{"compound": "monoclinic Au2 Mg3 Pd2", "space_group": "C2/m", "method": "DFT-r2SCAN", "ΔHf [eV per atom]": -0.57}
{"compound": "Sc6MgRh5", "space_group": "Immm", "method": "DFT-r2SCAN", "intraband plasma frequency [eV]": 3.33, "rms Fermi velocity ⟨v_F²⟩^(1/2) [×10⁵ m/s]": 4.06, "ρλ [×10⁻¹⁶ Ω m²]": 19.4, "lowest Drude plasma frequency [eV]": 3.22, "largest intraband plasma frequency [eV]": 3.50, "ρλ product along the best axis [×10⁻¹⁶ Ω m²]": 18.9}
{"compound": "NaCr2AmO8", "space_group": "I-4m2", "method": "r²SCAN shifted to the HSE06 gap", "calculated optical absorption onset relative to Eg [eV]": 0.03, "direct absorption edge (α = 10 μm⁻¹) [eV]": 3.12, "α_dir(589 nm) [per μm]": 0.00, "theoretical maximum power conversion efficiency of a 0.5 μm thick solar cell from direct absorption [%]": 15.6}
{"compound": "monoclinic C8H6Cl2HgN4", "space_group": "P2/c", "method": "r²SCAN+rVV10", "elastic stiffness C46 [GPa]": -1.8}
{"compound": "Sr2RhZn3", "space_group": "Pmm2", "method": "DFT-r2SCAN", "elastic stiffness C11 [GPa]": 58.3, "elastic stiffness C12 [GPa]": 30.5, "elastic stiffness C13 [GPa]": 26.4, "elastic stiffness C22 [GPa]": 86.5, "elastic stiffness C23 [GPa]": 46.4, "elastic stiffness C33 [GPa]": 88.3}
{"compound": "tetragonal Pd8 Se1", "space_group": "I4/mmm", "method": "DFT-r2SCAN", "CIE 1976 lightness": 87, "colour parameter a*": 0.00, "CIELAB b*": 5, "chroma C*": 5}
{"compound": "monoclinic Au3 Sn2 Ti4", "space_group": "C2/m", "method": "DFT-r2SCAN", "resistivity–mean free path product along the worst axis [×10⁻¹⁶ Ω m²]": 102}
{"compound": "cubic C1 Fe3 Mo3", "space_group": "Fd-3m", "method": "r²SCAN + SOC", "total spin magnetisation (μ₀M_spin) [T]": 1.01}